Simulation summary

| formula | space group | system | method | reduction limit V_red (vs. Li) [V] | gravimetric lithium storage capacity in the initial reduction step [mAh/g] | oxidative decomposition voltage relative to lithium metal [V] | theoretical Li capacity of the first oxidation plateau [mAh/g] |
|---|---|---|---|---|---|---|---|
| BeLi2F4 | Fd-3m | metal: Li | r2SCAN | 1.03 | 542 | 6.40 | 271 |